Calculated properties

With harmonic transition-state theory on rev-vdW-DF2, we obtain for the reaction AlFI2* → AlFI* + I* on Al/Ni-terminated NiAl(110) (remark: this method missed its lab check on barriers; a bond is so stretched that an adsorbate may be little more than its pieces) a log10 of the forward rate coefficient in s⁻¹ at 200 °C of 10.8, a log10 of the forward rate coefficient in s⁻¹ at 300 °C of 11.1 and a log10 of the forward rate coefficient in s⁻¹ at 400 °C of 11.3.

Calculations on Cr on the Ga site in β-gallium oxide (on the Ga site with 6 O neighbours at a mean 2.00 Å, net spin 1 μB at charge +2 and 2 μB at charge +1, in a metastable form at charge +2) with HISS (remark: may be a broken-symmetry spin state; the carrier changes its orbital on the way; such barriers missed their lab check, and real ones can be far lower) yield an electron capture barrier from Marcus theory (initial charge state +2) of 2.25 eV.

Calculations on the reaction [C4H9S]* + Hf(MeCp)2Me2 → Me* + [C4H9S]Hf(MeCp)2Me (Hf(MeCp)2Me2 = dimethylbis(methylcyclopentadienyl)hafnium) at a full inhibitor layer of butanethiol (bound by BuSH + OH* → C4H9S* + H2O; 3.3 per nm²) on a-HfO2 with an OH site density of 6.7 sites/nm² (1.19 nm² cell, gas at 10 Pa) with transition-state theory on HSE06-D3(BJ)//r2SCAN+rVV10 (remark: not checked against measurements; an unconfirmed saddle; in the adsorbed product the ligand only bridges to the surface; one patch of a glass that a learned potential made; the separated products may be too high; with estimated vibrations) yield a base-10 logarithm of the per-site net rate in s⁻¹ at 150 °C, assuming no competing reactions of -11.8, a base-10 logarithm of the per-site net rate in s⁻¹ at 250 °C, assuming no competing reactions of -10.3 and a base-10 logarithm of the per-site net rate in s⁻¹ at 350 °C, assuming no competing reactions of -9.2.

With r²SCAN, we obtain for N on Si's site next to Zn on Si's site in diamond cubic Si (space group Fd-3m) (charge -1, C3v symmetry) an average N–Si bond length (3 bonds of the defect N, 64-site supercell, single k-point) of 1.868 angstrom and a total magnetic moment (spin contribution) of 0 μB.

With r2SCAN on HSE06 geometries, we obtain for a complex of Al on the Ga site and a Zn vacancy in IGZO (space group P2/m) (Ga and Zn ordered in rows, charge -1, spin 1/2, about C1 symmetry, nucleus: Zn with 4 O at 1.97 to 1.99 Å, 1.99 Å from the atom with the most spin) (remark: this charge is never the stable one) a C_Q(⁶⁷Zn) of 10.0 MHz and a Voronoi atomic spin population ρ of 0.006 electrons.

Calculations on Ru(acac)2(CO)2 adsorbed on Ru(0001) (acac: acetylacetonate) with RPBE//rev-vdW-DF2 (remark: the same calculation in rev-vdW-DF2 missed its lab check) yield a ΔE_ads (negative for stable adsorption) of 0.52 eV and an E_form using solid Ru and CH4, H2O and H2 gases as references of 16.98 eV.

With rev-vdW-DF2, we obtain for HCOOH* → HCOO* + H* on Mo(110) precovered with 2.7 CH2CHCH2/nm² (1.12 nm² cell) (remark: the barrier may be too high, as the path starts above the reactants' lowest state) an O–H distance in the transition state, breaking bond of 1.21 angstrom, a magnitude of the imaginary frequency at the transition state in the rigid-slab approximation of 983 cm-1, a q_Bader(ads) at the TS of -0.44 e and a ZPE correction to E_a,fwd of -0.15 eV.

With r2SCAN on r2SCAN+rVV10 geometries, we obtain for a surface Ni atom (bonded to 4 Si, and to C of the adsorbate; 0.1 Å above the adsorbate-free surface's top heavy atom) beside reacted hexafluorobutadiene (split into C4F5 (on Ni and Si) and F (on Si)) on pristine (010) facet of Pnma NiSi (smallest lattice constant b) (coverage 0.89 per nm²) (remark: the thin slab distorts; the surface is metastable, as it has a lower form; other products may be lower) an initial-state Bader charge of Ni (no core hole) of -0.29 e and a final-state Bader charge of Ni, including the core-hole charge of 0.01 e.